Computed values

Formula	Symmetry	Case	Functional	Remark	Result
the reaction Ru(acac)3(g) + 69/4 O2(g) → Ru(s) + 15 CO2(g) + 21/2 H2O(g)	-	acac: acetylacetonate	r²SCAN+rVV10//rev-vdW-DF2	this method missed its lab check, putting depositions too far uphill	electronic reaction energy ΔE_r -69.75 eV; Gibbs reaction energy at 200 °C, all gases at 1 bar each -74.09 eV; Gibbs reaction energy at 300 °C, all gases at 1 bar each -75.04 eV; Gibbs reaction energy at 400 °C, all gases at 1 bar each -75.99 eV
wurtzite GaN	P63mc	Be on Ga's site next to a vacancy of N, charge +2, Cs symmetry, local vibrational mode: the 3rd highest of 5, in a phonon gap	r2SCAN	its lab check passed, but had no case like this	vibrational frequency in the harmonic approximation 472 cm⁻¹
amorphous 2:1:1 indium-gallium-zinc oxide	-	O atom (bonded to 1 In and 2 Ga; 3.66 Å from the defect) at an O vacancy with one H 3.7 Å away (charge -1; as H on metal; the missing O was bonded to 1 In, 1 Ga and 1 Zn; the metals nearest to the vacant site are In at 2.2 Å, In at 2.6 Å, Ga at 3.3 Å, Zn at 3.6 Å and Ga at 3.8 Å)	LAK on r²SCAN geometries	such values missed their lab check; a learned potential made the glass; it may ionize in a larger cell; metals trap two of the electrons, and in HSE06 such forms are almost never as stable as charge +1; includes a lasting rearrangement of the glass	¹⁷O quadrupole coupling constant (C_Q) 5.10 MHz
clean Si(001)-2×1	-	band of the As-H stretch of AsH2 bonded to Si (the lower in wavenumber of 2 such; one mode per cell) at the reacting site after the step AsH3(g) → AsH2* + H* (at the two atoms of one dimer (bare Si and bare C)), 2.4 nm² cell	PBEsol	the product may have lower forms	vibrational frequency in the harmonic approximation 2038 cm⁻¹
Cl-substituted a-HfO2 that started with 6.7 OH per nm², with 3.3 Cl per nm² replacing OH	-	recoil ejection of Hf from the surface, Hf kicked along the outward surface normal, bonded by 5 Hf-O and 2 Hf-Cl bonds, 3.39 Å beneath the topmost atom, 1.19 nm² supercell, T = 0 K	r2SCAN	a learned potential made the glass	average Hf-O bond length to the surface before the kick 2.10 Å; average Hf-Cl bond length to the surface before the kick 2.78 Å; initial Bader charge of the Hf recoil atom 2.58 e; mean Bader charge on the bonded Cl neighbors before the kick -0.70 e; mean Bader charge on the bonded O neighbors before the kick -1.32 e
polar orthorhombic HfO2 (space group 29) with cation-site Gd at 12.5% and compensating O vacancies on 3.12% of the O sublattice	-	(001)-oriented film at +2% epitaxial strain, biaxial, one Hf28Gd4O62 special quasirandom structure, uniform switching in which polar layers become spacers and vice versa	r²SCAN+rVV10	this method missed its lab check; real films switch at far lower fields	intrinsic coercive field for forward switching, from the steepest slope of the energy path 13.8 MV/cm; backward-switching intrinsic E_c, from the steepest gradient of the energy–polarization path 4.6 MV/cm
vacant O site near the interface of SiO2 on both polar faces of GaN	-	1.1 Å into the amorphous SiO2 from interface 2, the N face, (000-1), of GaN against SiO2, total charge 0, reaction: Si-Si + H2 → Si-H + H-Si	HISS	one path at one site in one model; not checked against measurements	forward activation energy 2.68 eV; reverse energy barrier 2.09 eV; energy difference between final and initial states, E_f − E_i 0.59 eV
clean Pt(111) surface	-	surface Pt atom (bonded to H and 9 Pt, and to Si of the adsorbate; 0.2 Å above the adsorbate-free surface's top heavy atom; one of 6 alike) beside reacted trisilylamine (split into H3NSi3 (on Pt) and 6 × H (on Pt)), areal coverage of 0.94 per square nanometer	r²SCAN ΔSCF on r²SCAN+rVV10 geometries	its lab check passed, but had no case like this; other products may be lower	Pt 4f7/2 BE (vs. E_F, one-point calibration to experiment) 71.79 eV; ΔE_B(Pt 4f7/2) relative to the substrate line 0.73 eV; Pt 4f7/2 BE shift from the substrate line (initial-state part only) 0.19 eV; final-state contribution to the Pt 4f7/2 core-level shift relative to the substrate peak 0.54 eV
H interstitial in an amorphous In-W mixed oxide (In:W = 14:1 by moles of metal)	-	156-atom supercell, sample 3	HISS	a learned potential made the glass; not checked against measurements	+1/-1 charge-state transition level measured downward from the CBM (each charge at its preferred site, non-hydride configurations excluded at -1) -0.88 eV; depth of the thermodynamic transition level ε(+1/-1) below the CBM, using the most stable site for each charge -0.76 eV
TiO2 (titanium dioxide)	No. 141	(110) face, anatase structure, 16.0 Å slab, relaxed in the 1×1 cell, cut between atomic planes 1.34 Å apart, with Ti and O outermost on both sides, for the O atom 1.24 Å below the outermost atom	r2SCAN	may depend on the slab's thickness; the clean faces are a reconstruction, which may need heat to form	vertical shift from the bulk lattice site (positive towards the vacuum) -0.03 Å; lateral atomic relaxation from the bulk-truncated position 0.39 Å; q_Bader -1.20 e; nearest O–Ti separation 1.858 Å
free-standing La2O3 (0001) thin film of 6 cation layers (hexagonal, P-3m1)	-	Miller indices w.r.t. a = 3.9, b = 3.9, c = 6.1 Å, 2 by 2 supercell, clean, 1 Y_La per 53 Å², dopants in the middle of the film	r²SCAN+rVV10	not checked against measurements; the k-mesh can miss a band edge	depth of the valence band maximum below the higher of the two surface vacuum levels 5.74 eV; ionization potential (IP) at the face with the lower vacuum level 5.61 eV; χ (face with higher E_vac) 1.42 eV; electron affinity (EA) on the lower-vacuum-level side 1.30 eV; computed bandgap (counting any surface states) 4.31 eV
MoSi2 (molybdenum disilicide)	No. 139	0.2 at.% Si-rich	RPBE + dilute-defect thermodynamics	the same calculation in r2SCAN missed its lab check on diffusion in compounds; a lower path may exist; may not be converged with the cell's size	effective activation energy of Mo vacancy diffusion along the c axis at 300 °C (formation + migration) 6.94 eV; apparent c-axis diffusion activation energy at 300 °C, Mo antisite–vacancy complex mechanism, formation plus migration 12.29 eV; apparent c-axis diffusion activation energy at 300 °C, Si antisite–vacancy complex mechanism, formation plus migration 6.11 eV; effective activation energy for divacancy-mediated diffusion along the c axis at 300 °C (formation + migration) 7.10 eV; c-axis effective activation energy for diffusion mediated by Mo interstitials at 300 °C, E_f + E_m 12.67 eV; c-axis effective activation energy for diffusion mediated by Si interstitials at 300 °C, E_f + E_m 6.23 eV
Pd2Si (palladium silicide)	No. 189	Re-on-Si substitution (Re_{Si}), lowest-energy inequivalent site, rich limits bounded by the elemental phases or spontaneous vacancy formation, competing compounds not considered	PBEsol on r²SCAN geometries	not checked against measurements	Re impurity formation energy in the Pd-rich limit, referenced to bulk Re 2.42 eV; Re impurity formation energy in the Si-rich limit, referenced to bulk Re 4.71 eV
elementary step SiI2N(C(CH3)(NCH3))(CH3)* → SiIN(C(CH3)(NCH3))(CH3)* + I* on CoSi2(110) with mixed Co/Si termination	-	-	r²SCAN+rVV10//rev-vdW-DF2	the same calculation in rev-vdW-DF2 missed its lab check	activation energy from the adsorbed reactant 0.15 eV
gaseous RuBr(CO)3	-	name: bromotricarbonylruthenium	binary-encounter-Bethe (BEB) theory on G0W0 levels//ωB97X-D3(BJ)	not checked against measurements	electron-impact TICS at 70 eV 18.9 Å²; electron-impact TICS at 100 eV 18.7 Å²; electron-impact TICS at 200 eV 15.3 Å²; electron-impact TICS at 500 eV 9.23 Å²; electron-impact TICS at 1000 eV 5.67 Å²
hydroxyl-covered MgO(111) bearing 13.1 bridge-bonded OH per nm²	-	C atom (bonded to 2 H, C and Zn; one of 2 alike) of intact adsorbed ZnEt2, areal coverage of 1.09 per square nanometer	PBEsol ΔSCF on r²SCAN+rVV10 geometries	its lab check passed, but had no case like this	binding energy E_b of the carbon 1s level with respect to the vacuum level of the surface without adsorbates (calibrated to one measured line) 286.91 eV
Ge-O bond scission of GeF3-OSi(OH)3 by water in aqueous solution, as a cluster model of Ge silicate	-	in pure water, 3 extra waters treated explicitly, associative pathway other than the most favorable one found	ωB97M-V/SMD//B3LYP-D4	this method missed its lab check	Δ‡G at 25 °C (greatest increase from the reactants or any preceding local minimum) 51.3 kJ mol⁻¹
TiN (titanium nitride)	No. 225	A step, running along a close-packed direction and exposing a square microfacet, on Ti-terminated (111) terraces, step one layer high on vicinal (112) (terraces 6.9 Å), unreconstructed, termination second lowest in PBEsol energy at midway chemical potentials, lowest-coordinated atom Ti with 3 neighbours, 0.33 more N atoms per period than bulk and terraces	r²SCAN+rVV10 on rescaled PBEsol geometries	run without spin, though a magnetic state lies lower; such dipoles came out smaller than the few measured ones	dipole moment per step-edge period μ_step (positive for a work function decrease) 0.487 D
α-quartz germanium dioxide	-	Li at an interstitial site (Li_{i})	DD-RSH-CAM	a lower state may be missing; the host's gap may be too wide; this method missed its lab check	E_CBM - E(+1/0) 0.28 eV
hexagonal La2O3	P-3m1	Y on La's site next to a vacancy of O, charge +1, spin 1/2, on the O site with 6 La at a mean 2.73 Å, about Cs symmetry, nucleus: La with 7 O at 2.35 to 2.78 Å, 6.14 Å from the atom with the most spin, mean of 2 alike	DD-PBE0 on HSE06 geometries	-	local spin population from Voronoi analysis 0.001 electrons
Si3N4 on polar GaN surfaces	-	N atom (bonded to 3 Si at 1.71 to 1.77 Å; 3.6 Å from the defect's centre; 5.3 Å into the amorphous Si3N4 from the interface at the N face (000-1) of GaN) at an N vacancy (charge +1; 3.7 Å into the amorphous Si3N4 from the interface at the Ga face (0001) of GaN) in a stack	r²SCAN ΔSCF on HSE06 geometries	atoms' shifts narrowly missed their lab check; one small model of the interface; includes a wider rearrangement of the stack; a lower structure may be missing; includes this model's interface dipole	N 1s core-level shift relative to the mean binding energy inside defect-free GaN 0.21 eV
aqueous cleavage of the Si-O bond of Si(OSi(OH)3)2(OH)-OSi(OH)3 (a cluster model of SiO2) by water (helped by H3PO4)	-	3 extra explicit H2O, [etchant] = 1 M, associative pathway	PBE0-D3(BJ)/SMD//B3LYP-D4	this method missed its lab check	Δ‡G at 25 °C (greatest increase from the reactants or any preceding local minimum) 78.8 kJ mol⁻¹; common logarithm of the transition-state theory (TST) rate per bond per second in 1 molar etchant at 25 °C -1.0
the transition state of the gas-phase protolysis WF6 + CH3SH → W(CH3S)F5 + HF	-	singlet path	ωB97X-D3(BJ)	-	bond-breaking W···F distance 2.18 Å; Mayer bond order (MBO) of the W–F bond being broken 0.47; bond-breaking H···S distance 1.63 Å; Mayer bond order (MBO) of the H–S bond being broken 0.49; incipient W–S bond distance 2.52 Å; W–S Mayer bond order (forming bond) 0.83
a-HfO2 on monolayer WSe2	-	Hf atom (bonded to 6 O at 1.98 to 2.34 Å; 2.4 Å from the defect's centre; 2.5 Å into the amorphous HfO2 from the interface) at an O vacancy (charge +2; 1.5 Å into the amorphous HfO2 from the interface) in a stack	HSE06 ΔSCF on HSE06+D3(BJ) geometries	atoms' shifts narrowly missed their lab check; one small model of the interface; includes a wider rearrangement of the stack; the frozen core made Hf's shifts 21% too large in test molecules	Hf 4f XPS peak shift toward higher binding energy from the average position inside the amorphous HfO2 before the defect is introduced 0.26 eV